r²SCAN+SOC gives conduction electrons in monoclinic SrTeO3·H2O (P2_1/c) a Seebeck coefficient at 600 K (doping 1e+18 per cm³) of -686 μV/K, a Seebeck coefficient at 600 K (doping 1e+19 per cm³) of -488 μV/K, a Seebeck coefficient at 600 K (doping 1e+20 per cm³) of -294 μV/K and a Seebeck coefficient at 600 K (doping 1e+21 per cm³) of -118 μV/K.
HSE06+SOC gives conduction electrons in rhombohedral Ba3V2S8 (R-3m) a Seebeck coefficient at 600 K (doping 1e+18 per cm³) of -738 μV/K, a Seebeck coefficient at 600 K (doping 1e+19 per cm³) of -539 μV/K, a Seebeck coefficient at 600 K (doping 1e+20 per cm³) of -341 μV/K and a Seebeck coefficient at 600 K (doping 1e+21 per cm³) of -141 μV/K.
HSE06+SOC gives free holes in cubic Rb2SiF6 (Fm-3m) (remark: The holes are so heavy that they may hop rather than move in bands, which the calculation assumes) a Seebeck coefficient at 600 K (doping 1e+18 per cm³) of 899 μV/K, a Seebeck coefficient at 600 K (doping 1e+19 per cm³) of 701 μV/K, a Seebeck coefficient at 600 K (doping 1e+20 per cm³) of 502 μV/K and a Seebeck coefficient at 600 K (doping 1e+21 per cm³) of 302 μV/K.
HSE06+SOC gives conduction electrons in monoclinic C6H3KN2O4 (Cc) a Seebeck coefficient at 600 K (doping 1e+18 per cm³) of -704 μV/K, a Seebeck coefficient at 600 K (doping 1e+19 per cm³) of -506 μV/K, a Seebeck coefficient at 600 K (doping 1e+20 per cm³) of -309 μV/K and a Seebeck coefficient at 600 K (doping 1e+21 per cm³) of -123 μV/K.
HSE06+SOC predicts that free holes in trigonal AgNbTeO6 (P-31c) has a Seebeck coefficient at 600 K (doping 1e+18 per cm³) of 762 μV/K, a Seebeck coefficient at 600 K (doping 1e+19 per cm³) of 564 μV/K, a Seebeck coefficient at 600 K (doping 1e+20 per cm³) of 367 μV/K and a Seebeck coefficient at 600 K (doping 1e+21 per cm³) of 179 μV/K.
HSE06+SOC predicts that holes in Ba2SnOF6 (Cc) (remark: The holes are so heavy that they may hop rather than move in bands, which the calculation assumes) has a Seebeck coefficient at 600 K (doping 1e+18 per cm³) of 762 μV/K, a Seebeck coefficient at 600 K (doping 1e+19 per cm³) of 564 μV/K, a Seebeck coefficient at 600 K (doping 1e+20 per cm³) of 365 μV/K and a Seebeck coefficient at 600 K (doping 1e+21 per cm³) of 161 μV/K.
HSE06+SOC predicts that conduction electrons in triclinic CaSn2F6 (P-1) has a Seebeck coefficient at 600 K (doping 1e+18 per cm³) of -647 μV/K, a Seebeck coefficient at 600 K (doping 1e+19 per cm³) of -449 μV/K, a Seebeck coefficient at 600 K (doping 1e+20 per cm³) of -258 μV/K and a Seebeck coefficient at 600 K (doping 1e+21 per cm³) of -108 μV/K.
HSE06+SOC gives holes in Ti4SnO10 (P-1) a Seebeck coefficient at 600 K (doping 1e+18 per cm³) of 658 μV/K, a Seebeck coefficient at 600 K (doping 1e+19 per cm³) of 460 μV/K, a Seebeck coefficient at 600 K (doping 1e+20 per cm³) of 265 μV/K and a Seebeck coefficient at 600 K (doping 1e+21 per cm³) of 103 μV/K.
r²SCAN+SOC gives free holes in tetragonal Sc2P3N7 (P-42_1m) a Seebeck coefficient at 600 K (doping 1e+18 per cm³) of 739 μV/K, a Seebeck coefficient at 600 K (doping 1e+19 per cm³) of 541 μV/K, a Seebeck coefficient at 600 K (doping 1e+20 per cm³) of 344 μV/K and a Seebeck coefficient at 600 K (doping 1e+21 per cm³) of 163 μV/K.
r²SCAN+SOC predicts that free holes in orthorhombic MgTeO3 (Pnma) has a Seebeck coefficient at 600 K (doping 1e+18 per cm³) of 776 μV/K, a Seebeck coefficient at 600 K (doping 1e+19 per cm³) of 578 μV/K, a Seebeck coefficient at 600 K (doping 1e+20 per cm³) of 380 μV/K and a Seebeck coefficient at 600 K (doping 1e+21 per cm³) of 184 μV/K.
HSE06+SOC gives free holes in orthorhombic Bi2MoO6 (Pca2_1) a Seebeck coefficient at 600 K (doping 1e+18 per cm³) of 755 μV/K, a Seebeck coefficient at 600 K (doping 1e+19 per cm³) of 557 μV/K, a Seebeck coefficient at 600 K (doping 1e+20 per cm³) of 359 μV/K and a Seebeck coefficient at 600 K (doping 1e+21 per cm³) of 169 μV/K.
r²SCAN+SOC predicts that conduction electrons in cubic GaAl3N4 (P-43m) has a Seebeck coefficient at 600 K (doping 1e+18 per cm³) of -581 μV/K, a Seebeck coefficient at 600 K (doping 1e+19 per cm³) of -383 μV/K, a Seebeck coefficient at 600 K (doping 1e+20 per cm³) of -194 μV/K and a Seebeck coefficient at 600 K (doping 1e+21 per cm³) of -58 μV/K.
r²SCAN+SOC predicts that free holes in Sr2Sb2O7 weberite has a Seebeck coefficient at 600 K (doping 1e+18 per cm³) of 737 μV/K, a Seebeck coefficient at 600 K (doping 1e+19 per cm³) of 538 μV/K, a Seebeck coefficient at 600 K (doping 1e+20 per cm³) of 341 μV/K and a Seebeck coefficient at 600 K (doping 1e+21 per cm³) of 150 μV/K.
HSE06+SOC predicts that free holes in monoclinic AgIrS2 (P2_1/m) has a Seebeck coefficient at 600 K (doping 1e+18 per cm³) of 708 μV/K, a Seebeck coefficient at 600 K (doping 1e+19 per cm³) of 510 μV/K, a Seebeck coefficient at 600 K (doping 1e+20 per cm³) of 312 μV/K and a Seebeck coefficient at 600 K (doping 1e+21 per cm³) of 123 μV/K.
r²SCAN+SOC predicts that free holes in tetragonal HfZrO4 (I4_1/a) has a Seebeck coefficient at 600 K (doping 1e+18 per cm³) of 865 μV/K, a Seebeck coefficient at 600 K (doping 1e+19 per cm³) of 667 μV/K, a Seebeck coefficient at 600 K (doping 1e+20 per cm³) of 468 μV/K and a Seebeck coefficient at 600 K (doping 1e+21 per cm³) of 273 μV/K.
r²SCAN+SOC predicts that conduction electrons in orthorhombic CuHg2InS4 (Pmn2_1) (remark: The undoped crystal's own electrons and holes change the coefficient by 10 μV/K or more up to 10¹⁸ per cm³ at 300 K, up to 10¹⁹ at 600 K and up to 10¹⁹ at 900 K, and the second set's often at heavier doping and lower temperature too. Those values hang on the gap, and on giving electrons and holes the same relaxation time. r2SCAN usually makes a gap too narrow. HSE06 gives these bands a gap of 0.73 eV) has a Seebeck coefficient at 600 K (doping 1e+18 per cm³) of -83 μV/K and a Seebeck coefficient at 600 K (doping 1e+19 per cm³) of -87 μV/K.